| Crystal | Symmetry | Case | Theory | Remark | Result |
|---|---|---|---|---|---|
| rhombohedral IrSc$_{6}$O$_{12}$ | R$\bar{3}$ | neutral O vacancy (V$_{\mathrm{O}}$) (3-fold site), 38-atom supercell | r2SCAN | - | cell spin magnetic moment 4 μB; largest single-site spin moment (m$_{max}$) 1.000 μB |
| orthorhombic Cu$_{2}$Ag$_{6}$Fe | Fmmm | - | PBEsol | - | D(E) averaged from about 0.4 eV below to about 0.4 eV above E$_{F}$ 0.642 states/eV per atom; spin polarisation near the Fermi level -58.19 %; largest single-site spin moment (m$_{max}$) 2.895 μB |
| hexagonal Hg$_{2}$NCl | P6$_{3}$/mmc | - | PBEsol | - | volume 26.0 Å3/atom |
| WSSe | Pnma | - | LDA | doubtful: it includes the strain energy of another functional's geometry | E$_{f}$ -0.81 eV/atom |